Computed values

crystal  theory  remark  log10 of the through-sheet barrier-crossing rate (s⁻¹ per pore, from the gas phase at 1 bar, 25 °C)  log10 of the through-sheet barrier-crossing rate (s⁻¹ per pore, from the gas phase at 1 bar, 400 °C)
one He atom on free-standing monolayer 1H-WSe2 with two Se vacancies, one in each face and as close as they can be  transition-state theory on RPBE-D3(0) on r²SCAN+rVV10 geometries  not checked against measurements; bonds of the sheet break open; rough, by a factor of ten or more; no tunnelling  -67.9  -26.4
one O2 molecule on a freestanding h-BN monolayer with one hydrogen-passivated nanopore (a six-atom hexagon removed, 6 rim atoms, one H per rim atom)  transition-state theory on rev-vdW-DF2 on r²SCAN+rVV10 geometries  not checked against measurements; the molecule can also react with the sheet; rough, by a factor of ten or more; no tunnelling  -12.4  -2.5